{"formula": "GaGeSe", "sg": "P6_3mc", "xc": "r2SCAN+rVV10", "computed min. direct gap [eV]": 0.72}
{"formula": "Hf2Zr3Ga3", "sg": "P6_3/mcm", "xc": "r2SCAN with the coupling to phonons", "linear specific heat coefficient at the r2SCAN level [mJ/(mol K²)]": 34.32}
{"formula": "NaMgN", "sg": "P4/nmm", "xc": "DFT (r2SCAN)", "formation energy [eV/atom]": -0.45}
{"formula": "NiCd2", "sg": "Cmcm", "xc": "DFT (r2SCAN)", "net magnetic moment μ [μ_B/atom]": 0.00}
{"formula": "CaSc2Se4", "sg": "P2/m", "xc": "r2SCAN+rVV10", "volumetric mass density [g/cm^3]": 4.22, "energy relative to the most stable decomposition products [meV atom⁻¹]": 13, "cohesive energy per atom [eV/atom]": 5.13}
{"formula": "Bi2Sb2C3H6Te5Cl2", "sg": "P1", "xc": "rev-vdW-DF2", "volumetric mass density [g/cm^3]": 5.24, "energy relative to the most stable decomposition products [meV atom⁻¹]": 25}
{"formula": "K2FeO3", "sg": "C2/c", "xc": "r2SCAN+U", "shear modulus [GPa]": 24, "Young's modulus [GPa]": 63}
{"formula": "Cs2PbGe", "sg": "Ibca", "xc": "DFT (r2SCAN)", "mean atomic volume [Å³ per atom]": 44.0}
{"formula": "Tl2HfSi3O9", "sg": "P6_3/m", "xc": "DFT (r2SCAN)", "formation energy [eV/atom]": -2.79}
{"formula": "LuCuAsO", "sg": "P4/nmm", "xc": "DFT (r2SCAN)", "shear modulus [GPa]": 35, "Young's modulus [GPa]": 92}
{"formula": "PdPt2Se3", "sg": "P4_2/mbc", "xc": "hybrid DFT (HSE06)", "net magnetic moment μ [μ_B/atom]": 0.00}
{"formula": "Ta2GeSiAs2", "sg": "P-4m2", "xc": "DFT (r2SCAN)", "K0 [GPa]": 164}
{"formula": "YAlH6", "sg": "R-3m", "xc": "hybrid DFT (HSE06)", "computed min. direct gap [eV]": 3.77}
{"formula": "Fe4CoAlSi4", "sg": "P4mm", "xc": "DFT (r2SCAN)", "K0 [GPa]": 249}
{"formula": "LiZrAs", "sg": "P6_3/mmc", "xc": "DFT (r2SCAN)", "volumetric mass density [g/cm^3]": 5.93, "cohesive energy per atom [eV/atom]": 4.20, "DOS at the Fermi level [per eV per atom]": 0.316}
{"formula": "NaRhGeO4", "sg": "P4_122", "xc": "Boltzmann equation in r2SCAN", "off-diagonal fraction κOD/κL at 300 K (BTE, r2SCAN) [%]": 2.98, "κph anisotropy (most conductive over least conductive direction) at T = 300 K in r2SCAN": 1.1, "κ_lat along the lowest-conductivity axis (T = 300 K, r²SCAN) [W m-1 K-1]": 17.24, "r2SCAN average phonon linewidth-to-frequency ratio at 300 K [%]": 1.0, "BTE-calculated mean phonon thermal conductivity κph at 300 K using the r²SCAN functional [W m-1 K-1]": 17.62}
{"formula": "SrCuO2", "sg": "Cmcm", "xc": "Boltzmann equation in r2SCAN+U", "off-diagonal share of the phonon thermal conductivity at 300 K in an r2SCAN+U BTE calculation [%]": 3.67, "mode-averaged phonon linewidth normalized by frequency at 300 K in r2SCAN with a Hubbard U correction [%]": 2.2}
{"formula": "ZnBeTe2", "sg": "Pna2_1", "xc": "DFT (r2SCAN)", "mean atomic volume [Å³ per atom]": 25.4}
{"formula": "PbSe3", "sg": "P2_1/m", "xc": "a photodiode's simulation (drift-diffusion, with HSE06's gap and carriers and r2SCAN+rVV10's spectrum)", "bandwidth (BW) as a photodiode [GHz]": 8.02, "bandwidth × quantum efficiency [GHz]": 8.02, "J_sat [A/cm²]": 631.8, "QE at 980 nm [%]": 100}
{"formula": "CsSr2As", "sg": "R-3m", "xc": "r2SCAN+rVV10", "net magnetic moment μ [μ_B/atom]": 0.31}
{"formula": "Fr4SeCl2", "sg": "Cmmm", "xc": "r2SCAN+rVV10", "shear modulus [GPa]": 4, "Young's modulus [GPa]": 9}
{"formula": "monoclinic copper(II) oxide", "case": "temperature: 100", "xc": "Boltzmann equation in r2SCAN+U", "remark": "without scattering by spins", "r2SCAN+U BTE lattice thermal conductivity κ_lat at 100 K, averaged over x, y and z [W m-1 K-1]": 236.25, "κ_lat along the lowest-conductivity axis (T = 100 K, BTE, r²SCAN+U) [W m-1 K-1]": 133.23, "ratio of maximum to minimum directional lattice thermal conductivity at 100 K from the Boltzmann transport equation with r2SCAN+U": 2.33}
{"formula": "SrY3Te4", "sg": "I4/mmm", "xc": "DFT (r2SCAN)", "minimum ħω_p over polarizations [eV]": 2.92, "intermediate-to-maximum principal plasma frequency ratio": 1, "α_sol (flat surface) [%]": 50, "visible light transmittance of a film 200 nm thick [%]": 10, "−ε′/ε″ (555 nm)": 0.00, "reflectance at 555 nm [%]": 6}
{"formula": "CaZn2As2", "sg": "P-3m1", "case": "temperature: 600, bands: hse06, doping: 19", "xc": "Boltzmann transport with scattering in proportion to the density of states (r2SCAN's bands fitted to HSE06's, with spin-orbit coupling)", "thermoelectric power for 10¹⁹ electrons/cm³ at 600 K in the DOS scattering model [uV/K]": -331, "Seebeck coefficient α at nh = 10¹⁹ cm⁻³ and T = 600 K with relaxation time τ ∝ 1/DOS [uV/K]": 214}